DFT results

compound & space group & theory & optical dielectric constant calculated with r2SCAN & measured \\
\hline
mercury(II) hexafluorosilicate & R-3 & DFT (r2SCAN) & 2.38 & - \\
tin(II) metaphosphate & R-3 & DFT (r2SCAN) & 2.99 & - \\
Bi2Br5Cl & Pm & DFT (r2SCAN) & 5.78 & - \\
sodium hexafluorotitanate & R3 & DFT (r2SCAN) & 2.00 & - \\
wurtzite aluminum phosphide & - & DFT (r2SCAN) & 7.38 & AlP (cubic, F-43m): electronic permittivity 7.4 \\
Mg4STe3 & Pmm2 & DFT (r2SCAN) & 4.78 & - \\
AuCl6Ge2Li & Pa-3 & DFT (r2SCAN) & 3.45 & - \\
O3-NaScO2 & R-3m & DFT (r2SCAN) & 3.56 & - \\
BaGeSi & Pmn21 & DFT (r2SCAN) & 10.90 & - \\
B4O8Si & P4322 & DFT (r2SCAN) & 1.92 & - \\
C3Ca2MgO9 & P-3c1 & DFT (r2SCAN) & 2.65 & - \\
C8GeSi7 & Pmm2 & DFT (r2SCAN) & 6.66 & - \\
Cu6KNaS4 & C2/m & DFT (r2SCAN) & 7.65 & - \\
AgBS2 & I-42d & DFT (r2SCAN) & 7.08 & - \\
MgSe3Zn2 & Cc & DFT (r2SCAN) & 5.56 & - \\
Cs3CuSe4Si & Cm & DFT (r2SCAN) & 3.96 & - \\
SiAs2S4 & C2 & DFT (r2SCAN) & 5.86 & - \\
Be2SeS & Pna21 & DFT (r2SCAN) & 5.28 & - \\
O7TiV2 & Pa-3 & DFT (r2SCAN) & 4.86 & - \\
BeGaNS & Pca21 & DFT (r2SCAN) & 5.46 & - \\
shcherbinaite (vanadium pentoxide) & - & DFT (r2SCAN) & 5.26 & electronic permittivity 4 \\
Cd4S3Se & P-43m & DFT (r2SCAN) & 5.74 & - \\
sinoite (disilicon dinitride oxide) & - & DFT (r2SCAN) & 3.19 & - \\
orthorhombic indium monosulfide & - & DFT (r2SCAN) & 8.40 & - \\
silver tricyanomethanide & Ima2 & DFT (r2SCAN) & 3.38 & - \\
O6Sn2Zr & P42/mnm & DFT (r2SCAN) & 4.25 & - \\
KPS2 & Cc & DFT (r2SCAN) & 4.16 & - \\
O9Te3W & P63 & DFT (r2SCAN) & 5.82 & - \\
B2LaLuO6 & P21/m & DFT (r2SCAN) & 3.55 & - \\
copper tungsten sulfide & P-42c & DFT (r2SCAN) & 5.61 & - \\
AgBiO6Ti2 & R3 & DFT (r2SCAN) & 6.52 & - \\
Na3S3SbSe & R3c & DFT (r2SCAN) & 4.58 & - \\